At the rVV10 level, ZnIn2P2I2 (R3m) shows an E$_{form}$ of -0.3 eV per atom.
At the SevenNet-l3i5 (machine-learned potential) level, Sc$_{4}$In$_{3}$N$_{7}$ (C2/m, no. 12) shows an E$_{form}$ of -1.0 eV per atom.
According to DFT (LDA), TaTiSe4 (P-3m1) (remark: doubtful: it includes the strain energy of another functional's geometry) has an E$_{form}$ of -0.9 eV per atom.
At the MS2 level, ordered Si$_{1.5}$Ge$_{0.5}$C (P3m1, no. 156) (remark: doubtful: it includes the strain energy of another functional's geometry) shows an E$_{form}$ of 0.2 eV per atom.
At the DFT (PBE) level, Ge7Si (P3m1) shows an E$_{form}$ of 0.0 eV per atom.
According to DFT (LDA), Pb$_{3}$ZrSn$_{2}$O$_{9}$ (Pmm2, no. 25) (remark: doubtful: it includes the strain energy of another functional's geometry) has an E$_{form}$ of -2.1 eV per atom.
According to r²SCAN+rVV10, AlGaNAs (Cm, no. 8) (ordered Cm structure with 56% unlike-atom pairs) (remark: doubtful: it includes the strain energy of another functional's geometry) has an E$_{form}$ of -0.5 eV per atom.
According to PET-MAD-S 1.6 (machine-learned potential), ordered PtSn$_{0.5}$Si$_{0.5}$ (Pmc2$_{1}$, no. 26) has an E$_{form}$ of -0.5 eV per atom.
According to DFT (PBEsol), Cs$_{2}$CdS$_{2}$O$_{6}$ (R$\bar{3}$m, no. 166) has an E$_{form}$ of -1.6 eV per atom.
According to DFT (PBEsol), WMoS6 (Amm2) has an E$_{form}$ of -0.1 eV per atom.
According to PET-OMat-S (machine-learned potential), Mn2Ni4InSb (R-3m) has an E$_{form}$ of -0.1 eV per atom.
According to SevenNet-l3i5 (machine-learned potential), PbBeS$_{2}$ (R$\bar{3}$m, no. 166) has an E$_{form}$ of -0.4 eV per atom.
At the SCAN level, Pt$_{2}$PdNiSi$_{4}$ (Pm, no. 6) (remark: doubtful: it includes the strain energy of another functional's geometry) shows an E$_{form}$ of -0.7 eV per atom.
At the DFT (PBEsol) level, Hf$_{4}$Ru$_{2}$BN (P$\bar{3}$m1, no. 164) (remark: doubtful: it includes the strain energy of another functional's geometry) shows an E$_{form}$ of -0.7 eV per atom.
According to DFT (PBEsol), MgSnCS (R3m, no. 160) has an E$_{form}$ of 0.4 eV per atom.
At the DFT (PBE) level, Ni$_{3}$HgO$_{4}$ (Pm$\bar{3}$n, no. 223) shows an E$_{form}$ of -0.5 eV per atom.
At the LAK level, PdNi$_{3}$Ge$_{2}$Si$_{2}$ (Pm, no. 6) (remark: doubtful: it includes the strain energy of another functional's geometry) shows an E$_{form}$ of -0.2 eV per atom.
According to DFT (PBEsol), K$_{3}$Br$_{2}$I (I4/mmm, no. 139) has an E$_{form}$ of -1.8 eV per atom.
According to r²SCAN+rVV10, PbC$_{11}$ (P$\bar{6}$m2, no. 187) (remark: doubtful: it includes the strain energy of another functional's geometry) has an E$_{form}$ of 2.4 eV per atom.
According to SevenNet-l3i5 (machine-learned potential), HfCrN$_{2}$ (P$\bar{6}$, no. 174) has an E$_{form}$ of -0.9 eV per atom.
At the DFT (PBEsol) level, TiTaRu$_{2}$ (Fm$\bar{3}$m, no. 225) shows an E$_{form}$ of -0.5 eV per atom.
According to DFT (r2SCAN), ZrPbTe$_{4}$ (Cmc2$_{1}$, no. 36) (remark: doubtful: it includes the strain energy of another functional's geometry) has an E$_{form}$ of -0.6 eV per atom.
According to revPBE, HfZrTiN3 (Imm2) (remark: doubtful: it includes the strain energy of another functional's geometry) has an E$_{form}$ of -1.5 eV per atom.
According to DFT (PBEsol), Ga$_{4}$Al$_{2}$PAs$_{5}$ (P3m1, no. 156) has an E$_{form}$ of -0.4 eV per atom.
At the DFT (PBEsol) level, MgInSe2I (P2/m) shows an E$_{form}$ of -0.6 eV per atom.
According to WC, Ca4InBi (P4mm) (remark: doubtful: it includes the strain energy of another functional's geometry) has an E$_{form}$ of -0.5 eV per atom.
According to DFT (PBE), Ba$_{2}$LaFeO$_{6}$ (Fm$\bar{3}$m, no. 225) has an E$_{form}$ of -2.4 eV per atom.
According to DFT (PBEsol), lead zirconium oxide (P4mm, no. 99) has an E$_{form}$ of -2.6 eV per atom.
According to DFT (PBE), YHfN$_{2}$ (P4/mmm, no. 123) (remark: doubtful: it includes the strain energy of another functional's geometry) has an E$_{form}$ of -1.7 eV per atom.
According to DFT (PBEsol), ordered W$_{0.75}$Mo$_{0.25}$ (P2/m, no. 10) has an E$_{form}$ of 0.0 eV per atom.
According to MACE-MPA-0 (machine-learned potential), B2 TaW has an E$_{form}$ of -0.1 eV per atom.
According to DFT (PBEsol), Ba2Ag2CSe (P-6m2) has an E$_{form}$ of -0.1 eV per atom.